Computed values

Substitutional scandium on the aluminum site complexed with substitutional scandium on the aluminum site in w-aluminum nitride (charge 0, atom: N with 2 Al at 1.85 to 1.86 Å and 2 Sc at 2.03 to 2.06 Å, 2.0 Å from the defect) was studied in r2SCAN, where its Bader charge of N (ground state) equals -2.10 e and its change in the Bader charge of N (from the perfect crystal) equals 0.30 e.
Within r2SCAN on r2SCAN+rVV10 geometries, an N atom (in C8H25HfN4; bonded to 2 C and Hf; one of 3 alike) of reacted Hf(NMe2)4 (split into C6H18HfN3 (on O) and C2H7N (with H from the slab, with no bond to the surface)) on GaN(10-10) with one OH on each surface Ga atom and one H on each surface N atom (adsorption density 1.01 nm⁻²) (remark: other products may be lower) is found to have a Bader charge of N (ground state) of -1.27 e, a Bader charge of N (with the core hole, counting its charge) of -1.19 e, an adsorbate's gain of Bader electrons with the core hole (which overstates the charge transfer) of 0.13 and a range of the initial-state N 1s shifts over the like atoms (highest less lowest) of 0.10 eV.